According to DD-PBE0 on HSE06 geometries, interstitial Ta in monoclinic HfO2 (space group P21/c) (charge -2, spin 1/2, about C1 symmetry, nucleus: Hf with 7 O at 2.03 to 2.28 Å, 4.32 Å from the atom with the most spin) (remark: this charge is never the stable one) has a spin density integrated over the atom's Voronoi cell of 0.001 electrons.
At the RPBE + transition-state theory with a kT/h prefactor level, missing O atom near the interface of amorphous HfO2 with amorphous Al2O3 (5.0 Å into the amorphous Al2O3 from interface 1, total charge 0, reaction: the O vacancy + H2 → 2 H on its cations) (remark: one path at one site in one model; may include a change elsewhere in the stack; not checked against measurements) shows a lg(kf/s⁻¹), ZPE-corrected, at 125 °C of 3.9, a lg(kf/s⁻¹), ZPE-corrected, at 400 °C of 7.8, a log10 of the ZPE-corrected reverse rate constant in s⁻¹ at 125 °C of -32.8 and a log10 of the ZPE-corrected reverse rate constant in s⁻¹ at 400 °C of -13.9.
According to HSE06-D3//r2SCAN+rVV10, ZrCl4 adsorbed on Ge(100)-(2×1), with one Cl on each dimer atom (coverage 0.78 per nm², intact) (remark: not checked against measurements) has an Ead (negative values indicate attraction to the surface) of -0.58 eV.
According to transition-state theory on optB88-vdW//r2SCAN+rVV10, the reaction O-[C5H15N2Si]* + MoO2Cl2 → O-MoOCl2(O[C5H15N2Si])* at a full inhibitor layer of tris(dimethylamino)(methyl)silane (bound by SiMe(NMe2)3 + H* → SiC5H15N2* + C2H7N; 1.4 per nm²) on a-SiO2 (4.1 OH/nm²) (1.45 nm² supercell, gas pressure 10 Pa) (remark: not checked against measurements; a higher saddle may lie on the way; an unconfirmed saddle; one patch of a glass that a learned potential made; other bonds change too; the product can fall back, so it assumes a further step that takes 1 s; the slab has a lower form; with estimated vibrations) has a log10 of the net rate per site in s⁻¹ at 250 °C, ignoring competing reactions of -4.4, a log10 of the net rate per site in s⁻¹ at 400 °C, ignoring competing reactions of -6.7 and a log10 of the net rate per site in s⁻¹ at 550 °C, ignoring competing reactions of -8.1.
At the LAK on r2SCAN geometries level, an O atom (neighbours Ga at 1.82 Å (which has 4 O), Zn at 1.91 Å (4 O), Ga at 1.92 Å (4 O); 2.49 Å from the defect) at interstitial H (charge -1; as H on metal; nearest metals Zn at 1.7 Å, Ga at 1.8 Å, Ga at 3.0 Å, Zn at 3.3 Å and Ga at 3.3 Å) in amorphous InGaZnO4 (cooled at 3 K/ps) (remark: such values missed their lab check; a learned potential made the glass; usually not the lowest form at this charge; includes a lasting rearrangement of the glass) shows a nuclear quadrupole coupling constant C_Q of ¹⁷O of 5.42 MHz and an asymmetry parameter of the nuclear quadrupole interaction of 0.60.
According to PBEsol on HSE06 geometries, a vacancy of Ti in tetragonal SrTiO3 (space group I4/mcm) (charge -3, spin 1/2, about C1 symmetry, nucleus: O with 1 Ti at 1.94 Å and 4 Sr at 2.44 to 3.05 Å, with the most spin) (remark: this charge is never the stable one; some of the distortion may be the host's own) has an isotropic hyperfine interaction with the oxygen-17 nucleus of -17.7 MHz, a uniaxial hyperfine constant b of the oxygen-17 nucleus (A∥ = a + 2b) of -83.7 MHz, a CQ(¹⁷O) of -9.42 MHz and a spin density integrated over the atom's Voronoi cell of 0.567 electrons.
At the rev-vdW-DF2 level, CHCHCHCHCCHC(ads) → CCHCHCHCCHC(ads) + H(ads) on the Ir(111) surface (remark: not checked against measurements) shows a reaction energy E_rxn, non-interacting separate adsorbates of -0.13 eV.
At the r2SCAN-D4/SMD//B3LYP-D4 level, the aqueous cleavage of the Si-N bond of Si(OH)3-NHSiH3 (a cluster model of silicon nitride) by H2O2 (keeping its O-O bond) (1 M etchant, 3 more waters treated explicitly, associative channel) (remark: this method missed its lab check) shows a G(reactant complex) − G(separated reactants) at 25 °C of 12.0 kJ mol⁻¹, a Gibbs energy change from the separated reactants to the first intermediate (adduct) at 25 °C of 73.3 kJ mol⁻¹, a Gibbs free energy of the second intermediate (adduct) relative to the separated reactants at 25 °C of 15.9 kJ mol⁻¹, a ΔG(separated reactants → Si-N cleavage TS3) at 25 °C of 30.3 kJ mol⁻¹ and a free energy of the product complex with respect to the isolated reactants at 25 °C of -10.5 kJ mol⁻¹.
According to r2SCAN+rVV10, a surface Al atom (bonded to 2 F and O, and to F of the adsorbate; 0.2 Å below the adsorbate-free surface's top heavy atom) beside intact adsorbed BF3 on non-crystalline Al2O3 carrying 7.2 fluorine atoms per nm² of surface (0.90 nm⁻² coverage) (remark: one small patch, and a learned potential made the glass; the surface is metastable, as it has a lower form; a bond of the surface opens) has a length of the shortest aluminum–fluorine bond of 1.64 Å, a d_max(Al–F) of 1.66 Å, an Al–O bond length of 1.77 Å and a substrate–adsorbate bond distance d(Al–F) of 1.80 Å.
At the PBEsol (partly with r2SCAN force constants) + T-matrix and Boltzmann transport level, Ge incorporated on the Ga sublattice (GeGa) in GaSb (defects of charge +1 at 1 × 10²⁰ cm⁻³, no scattering by free electrons or holes) (remark: the same calculation in r2SCAN missed its lab check on dopants that give free carriers; the change in the bonds probably reaches beyond the atoms calculated; the host's gap nearly or wholly closes in this functional) shows a κ_lat at room temperature with the defects modeled as pure mass disorder of 29.9 W/m-K.
According to scalar-relativistic r2SCAN, an isolated system of one neutral beryllium atom and one neutral yttrium atom (most stable electronic state found) has an ε_HOMO(R = 0.1 Å) of -4.14 eV, an ε_HOMO(R = 0.125 Å) of -4.14 eV, an ε_HOMO(R = 0.15 Å) of -4.15 eV, an ε_HOMO(R = 0.2 Å) of -4.23 eV, an ε_HOMO(R = 0.25 Å) of -4.31 eV and an ε_HOMO(R = 0.3 Å) of -3.75 eV.
At the LAK + Landauer transport level, the Σ3 (111)[1-10] symmetric tilt grain boundary in CsCl-type RhAl (remark: the same calculation in r2SCAN missed its lab check on pure metals' clean boundaries; may not be converged) shows an ASR (area-specific resistance) of 1.22 fΩ m², an average reflection probability R of 33.0 % and a Landauer conductance per unit area of 0.2717 ×10¹⁵ S/m².